Calculations on SnCuTi (I4/mmm) with DFT (r2SCAN) yield a calculated Eg of 0.00 eV.